DFT results

- 4H-strontium manganite in No. 194: r2SCAN+U+rVV10 net magnetic moment μ 0.0 Bohr magnetons per atom
- S4Te2Zr3 in No. 156: r2SCAN+rVV10 net magnetic moment μ 0.0 Bohr magnetons per atom